Simulation summary

[r²SCAN on HSE06 geometries] GaN (gallium nitride), manganese–lithium defect pair (Mn_Ga–Li_i), charge 0, spin 5/2, about Cs symmetry, nucleus: Ga with 4 N at 1.92 to 1.96 Å, 3.18 Å from the atom with the most spin, mean of 2 alike: quadrupole coupling eQVzz/h of ⁶⁹Ga = -9.42 MHz, net spin on the atom (in its Voronoi cell) = 0.010 electrons